Simulation summary

monoclinic Pb2WO5 [P21/c] was studied in r2SCAN+rVV10, where its shear modulus μ equals 19 GPa and its Young's modulus E equals 48 GPa.
Within r²SCAN, monoclinic AgP3S6 [P2/c] is found to have a calculated density of 2.81 g/cm3, an energy above the convex hull of competing phases of 51 meV per atom and an atomisation energy per atom of 3.26 eV per atom.
Within r²SCAN, rhombohedral Lu2(CN2)3 (lutetium carbodiimide) [R-3c] is found to have a formation enthalpy of -0.9 eV per atom.
When Tl2S5 (P212121) is measured, the density is 5.19 g/cm³ (orthorhombic). Within r2SCAN+rVV10, orthorhombic Tl2S5 (dithallium pentasulfide) [P212121] is found to have a calculated density of 5.25 g/cm3, an energy above the convex hull of competing phases of -12 meV per atom and an atomisation energy per atom of 3.07 eV per atom.
rhombohedral Ti3ON [R3c] was studied in r²SCAN, where its shear modulus μ equals 125 GPa and its Young's modulus E equals 318 GPa.
monoclinic Zr4N3 [C2/m] was studied in r²SCAN, where its relative spread of the superconducting gap over the Fermi surface (r2SCAN, with any SOC correction) equals 47 %, its defect-free London length λ_L calculated with r2SCAN, including the spin-orbit correction if any equals 60 nm, its r2SCAN superconducting coherence length in the clean limit, including any spin-orbit correction equals 372 nm, its product λ⟨ω²⟩ of EPC constant and mean square phonon frequency in r2SCAN, with any SOC correction equals 617 meV² and its logarithmic average phonon frequency ω_log equals 27.8 meV.
Bi2SiO5 [Cmc21] was studied in r²SCAN, where its magnetization M equals 0.0 μ_B/atom.
monoclinic Ni2GaS3 [Cc] was studied in r²SCAN, where its width of the spectral range with hyperbolic behavior equals 0.00 eV, its C* equals 5, its CIELAB L* equals 52, its CIELAB a* equals 4, its CIELAB yellow-blue coordinate b* equals -3 and its total solar absorptance of a smooth, flat surface equals 67 %.
Within r²SCAN, hexagonal Zr3Nb2Ge3 [P63/mcm] is found to have a Drude plasma frequency calculated with r2SCAN of 2.71 eV, a 300 K resistivity of 8-nm-wide square nanowires calculated with the r²SCAN functional of 40.8 μΩ cm, an electrical resistivity due to phonon scattering at 77 K, calculated with Ziman's formula and the r2SCAN functional of 9.09 μΩ cm, a Drude relaxation time at room temperature (r2SCAN) of 10.8 fs, a temperature coefficient of the phonon-limited resistivity at room temperature of 0.366 % per K and a resistivity anisotropy ρ_max/ρ_min (r2SCAN) of 3.31.
Measurements on AgInS2 (I-42d) find a band gap of 1.9 eV (chalcopyrite). Within HSE, tetragonal silver indium disulfide is found to have a theoretical direct gap E_g^dir of 1.48 eV.
K3HgO [P21/m] was studied in r²SCAN, where its cell volume per atom equals 29 A^3/atom.
Within r²SCAN, monoclinic CuAsO4 [C2/c] is found to have a bulk modulus B_0 of 34 GPa.